[r²SCAN+rVV10] (101) surface of α-cristobalite SiO2 with 4.9 Q³ silanols/nm², band of the rock of CH3 bonded to C (the 3rd highest in wavenumber of 3 such; one mode per cell) at the reacting site after the step O-H* + Mo(NtBu)2(NMe2)2 → O-Mo(NtBu)2(NMe2)* + HNMe2, 1.6 nm² surface cell (remark: such values missed their lab check in r2SCAN+rVV10; the product may have lower forms; less sure, as it couples to atoms that were held): harmonic wavenumber = 569 cm-1, harmonic wavenumber with D in place of H = 505 cm-1